DFT results

| Formula | Symmetry | System | Functional | Remark | Result |
|---|---|---|---|---|---|
| NbVO5 | Cm | -1.6% biaxial strain parallel to (001) | GGA-PBEsol | - | maximum first-shell bond length around niobium 2.278 Å; (001) out-of-plane strain 1.724 % |
| Ta2Cr3NbC6 | Pmmm | -0.75% uniaxial strain parallel to [010] | GGA-PBEsol | - | maximum first-shell bond length around niobium 2.171 Å; strain averaged over the two transverse directions 0.102 % |
| Nb4CN3 | Pmm2 | at 12 GPa | GGA-PBE | - | maximum first-shell bond length around niobium 2.233 Å; change in cell volume -3.634 % |
| TaNbP2 | Pc | -1.5% biaxial strain in the (001) plane | GGA-PBEsol | - | maximum first-shell bond length around niobium 2.507 Å; (001) out-of-plane strain 1.432 % |
| TiNb2TaC4 | P2/m | +4.5% uniaxial strain parallel to [100] | r²SCAN | - | maximum first-shell bond length around niobium 2.291 Å; strain averaged over the two transverse directions -0.943 % |
| ZrNbRu2Si2 | Pm | +1% uniaxial strain parallel to [100] | GGA-PBE | - | maximum first-shell bond length around niobium 3.487 Å; strain averaged over the two transverse directions -0.350 % |
| LaYNb2O8 | P2 | (100)-plane biaxial strain: +1.5%, cell clamped out of plane | r²SCAN | doubtful: the result may have an error that comes from the set-up or the analysis | maximum first-shell bond length around niobium 2.293 Å |
| Pb3HfNb2O9 | Cmmm | +3% uniaxial strain parallel to [010] | GGA-PBE | - | maximum first-shell bond length around niobium 2.069 Å; strain averaged over the two transverse directions -1.105 % |
| Nb4Co7Cu | P2/m | +0.5% uniaxial strain along [001] | GGA-PBE | - | maximum first-shell bond length around niobium 2.991 Å; strain averaged over the two transverse directions -0.162 % |
| LiNbO2S | Cc | +1.5% biaxial strain in the (001) plane | GGA-PBEsol | - | maximum first-shell bond length around niobium 2.186 Å; (001) out-of-plane strain -1.408 % |
| NbW6 | C2/m | +1% biaxial strain parallel to (001) | GGA-PBE | - | maximum first-shell bond length around niobium 2.823 Å; (001) out-of-plane strain -0.834 % |
| K3TaNb2O9 | Cmmm | +0.5% uniaxial strain parallel to [010] | GGA-PBEsol | - | maximum first-shell bond length around niobium 1.997 Å; strain averaged over the two transverse directions -0.128 % |
| Nb3MoS8 | Pmm2 | +2% uniaxial strain parallel to [001] | rev-vdW-DF2 | - | maximum first-shell bond length around niobium 2.499 Å; strain averaged over the two transverse directions -0.440 % |
| Nb2MoReS8 | Pmm2 | +0.8% uniaxial strain parallel to [100] | PBE+D3(BJ) | - | maximum first-shell bond length around niobium 2.455 Å; strain averaged over the two transverse directions -0.135 % |
| BiNbSe4 | P2/m | +3% biaxial strain parallel to (100) | PBE+D3(BJ) | - | maximum first-shell bond length around niobium 2.649 Å; (100) out-of-plane strain -2.084 % |
| NbSn2 | Fddd | -2.4% uniaxial strain parallel to [001] | GGA-PBEsol | - | maximum first-shell bond length around niobium 2.946 Å; strain averaged over the two transverse directions 0.646 % |